At the rev-vdW-DF2 level, atomic S adsorbed on stepped Mo(321) (1.8 S atoms per nm², energetically preferred site) shows a height of S above the clean surface's top atoms of 0.61 Å, a distance from S to the nearest Mo of 2.45 Å and a Bader charge of S of -0.87 e. At the rev-vdW-DF2 level, the transition state for diffusion of S into the Al/Rh-terminated RhAl(110) surface (1.3 S atoms/nm², between its most stable site on the surface and that 2.15 to 4.3 Å deep) (remark: the saddle leads to a state with a displaced host atom) shows a height of S above the clean surface's top atoms of -2.73 Å, a distance from S to the nearest Al of 2.16 Å, a distance from S to the nearest Rh of 2.17 Å and a Bader charge of S of -1.16 e. According to rev-vdW-DF2, the transition state for diffusion of S into the Si-terminated hexagonal MoSi2(10-11) surface (1.4 S atoms/nm², between its most stable site on the surface and that up to 2.15 Å deep) (remark: the saddle leads to a state with a displaced host atom) has a height of S above the clean surface's top atoms of -1.76 Å, a distance from S to the nearest Si of 2.20 Å, a distance from S to the nearest Mo of 2.31 Å and a Bader charge of S of -1.24 e.